We ran VASP (PBE, initial state) on the NC–Si–Si–F surface dimer and found that its N 1s BE shift is -0.89 eV and its Si 2p core-level shift of the right atom is 0.69 eV.
When H2N–Si(O)–NH–Si–NH2 dimers at +1% strain is calculated with Quantum ESPRESSO (PBE, equivalent core), the N 1s BE shift is 0.37 eV and the Si 2p core-level shift of the left atom is 1.89 eV.
When Br–Si–NH–Si–CN dimer at ε = +0.5% is calculated with Quantum ESPRESSO (PBE, equivalent core), the N 1s BE shift is -1.36 eV, the Si 2p core-level shift of the left atom is 1.08 eV and the Si 2p core-level shift of the right atom is 1.15 eV.
We ran Quantum ESPRESSO (PBE, equivalent core) on H2N–Si–NH–Si–H dimers and found that its N 1s BE shift is 0.14 eV and its Si 2p core-level shift of the left atom is 1.29 eV.
When the F–Si–CH2–Si(NH)(O)–H dimer under a strain of −1% is calculated with VASP (PBE, half hole), the N 1s BE shift is -0.84 eV and the Si 2p core-level shift of the right atom is 2.22 eV.
We ran VASP (PBE, initial state) on the dimer with oxygen bridging H3C–Si(NH) and Si(O)–OCH3 and found that its N 1s BE shift is -0.83 eV and its Si 2p core-level shift of the right atom is 0.97 eV.
We ran r2SCAN ΔSCF with a full core hole on H2N–Si–Si–H dimers at −1% strain and found that its N 1s BE shift is 0.02 eV, its Si 2p core-level shift of the left atom is 0.63 eV and its Si 2p core-level shift of the right atom is 0.27 eV.
When HO–Si(O)–O–Si–NH2 dimers at +1% strain is calculated with VASP (PBE, half hole), the N 1s BE shift is -0.36 eV and the Si 2p core-level shift of the right atom is 1.41 eV.